DFT results

Pmmn RuB2(001) on P2/c GdTaO4(11-1) | r2SCAN+rVV10 with HSE06 band edges (remark: this method failed a lab check: a barrier's change between two metals on one substrate; 4f levels left out) | electron Schottky barrier: 1.44 eV | hole Schottky barrier: 4.16 eV
film of NiAl (110) on SrS2 (100) | r2SCAN+rVV10 with HSE06 band edges (remark: this method failed a lab check: a barrier's change between two metals on one substrate) | electron Schottky barrier: 2.05 eV | hole Schottky barrier: 0.32 eV
TiRh3 on InP (100) | r2SCAN with HSE06 band edges (remark: this method failed its lab check) | electron Schottky barrier: 0.52 eV | hole Schottky barrier: 0.81 eV
V3Si on AlP (110) | r2SCAN with HSE06 band edges (remark: this method failed a lab check: a barrier's change between two contacts on one III–V crystal; this method failed a lab check: a barrier's change between two nitrides or other such compounds on Si or Ge) | electron Schottky barrier: 0.79 eV | hole Schottky barrier: 1.47 eV
Cu (111) deposited on TiO2 (101) (rutile type) | r2SCAN+rVV10 with HSE06 band edges | electron Schottky barrier: 0.48 eV
MoSSe monolayer (S side down) on a CoSi2 (110) electrode | r2SCAN+rVV10 with HSE06 band edges (remark: this method failed a lab check: a barrier's change between two contacts, against spectra) | electron Schottky barrier: 0.508 eV | hole Schottky barrier: 1.439 eV
VB on Si (111) | r2SCAN with HSE06 band edges (remark: this method failed its lab check) | electron Schottky barrier: 0.58 eV | hole Schottky barrier: 0.54 eV
MoSSe monolayer (S side down) on a Co (10-10) electrode | r2SCAN+rVV10 with HSE06 band edges (remark: this method failed a lab check: a barrier's change between two contacts, against spectra) | electron Schottky barrier: 0.564 eV | hole Schottky barrier: 1.383 eV
interfacial bismuth impurity on silicon lattice sites, NiSi(212) on Si(001), 1.69×10¹⁴ per cm² | r²SCAN (remark: a lone dopant may differ; an idealized interface; this method failed its lab check) | electron barrier height: 0.39 eV | barrier height for hole injection from the contact: 0.39 eV
LuSi on AlGaN2 (0001) | r2SCAN with HSE06 band edges (remark: this method failed its lab check) | electron Schottky barrier: 1.13 eV | hole Schottky barrier: 3.06 eV
Sb2Te3 monolayer on a ZrC (100) electrode | r2SCAN+rVV10 with HSE06 band edges (remark: this method failed a lab check: a barrier's change between two contacts, against spectra) | electron Schottky barrier: -0.236 eV | hole Schottky barrier: 0.97 eV
Ti3AlC2 on diamond (100) | r2SCAN with HSE06 band edges (remark: this method failed its lab check) | electron Schottky barrier: 4.08 eV | hole Schottky barrier: 1.21 eV
Ir (111) deposited on rhombohedral trifluoride-structured AlF3 (01−12) | r2SCAN+rVV10 with HSE06 band edges | electron Schottky barrier: 2.46 eV
NiSi2 on Si (100), with interfacial P | r2SCAN with HSE06 band edges (remark: this method failed its lab check) | electron Schottky barrier: -0.07 eV | hole Schottky barrier: 1.19 eV
film of fcc Co (100) on FeS2 (100) | r2SCAN+rVV10 with HSE06 band edges (remark: this method failed a lab check: a barrier's change between two metals on one substrate) | electron Schottky barrier: 0.34 eV | hole Schottky barrier: 1.90 eV
film of TiC (100) on CoO (100) | r2SCAN+rVV10 with HSE06 band edges (remark: this method failed a lab check: a barrier's change between two metals on one substrate) | electron Schottky barrier: 2.02 eV | hole Schottky barrier: 1.60 eV
ZrZn on 6H-SiC(000-1) | r2SCAN with HSE06 band edges (remark: this method failed its lab check) | electron Schottky barrier: 1.11 eV | hole Schottky barrier: 1.80 eV
film of NdSe (100) on TaBO4 (110) | r2SCAN+rVV10 with HSE06 band edges (remark: this method failed a lab check: a barrier's change between two metals on one substrate; 4f levels left out) | electron Schottky barrier: 0.51 eV | hole Schottky barrier: 4.78 eV
ZrS3 monolayer on a NbN (100) electrode | r2SCAN+rVV10 with HSE06 band edges (remark: the sheet didn't stay whole; this method failed a lab check: a barrier's change between two contacts, against spectra) | electron Schottky barrier: 0.456 eV | hole Schottky barrier: 1.568 eV
TiNi2Ga on InGaP2 (110) | r2SCAN with HSE06 band edges (remark: this method failed its lab check) | electron Schottky barrier: 0.51 eV | hole Schottky barrier: 1.22 eV
film of SiTe2 (10-10) on InN (10-10) | r2SCAN+rVV10 with HSE06 band edges (remark: this method failed a lab check: a barrier's change between two metals on one substrate) | electron Schottky barrier: -1.00 eV | hole Schottky barrier: 1.68 eV
Pt3Pb on O-terminated diamond (100) | r2SCAN with HSE06 band edges (remark: this method failed its lab check) | electron Schottky barrier: 1.58 eV | hole Schottky barrier: 3.72 eV
AuZn on InP (100) | r2SCAN with HSE06 band edges (remark: this method failed its lab check) | electron Schottky barrier: 0.56 eV | hole Schottky barrier: 0.78 eV
film of Sr2Nb5O9 (001) on Hg2GeSe4 (001) | r2SCAN+rVV10 with HSE06 band edges (remark: this method failed a lab check: a barrier's change between two metals on one substrate) | electron Schottky barrier: -0.23 eV | hole Schottky barrier: 1.35 eV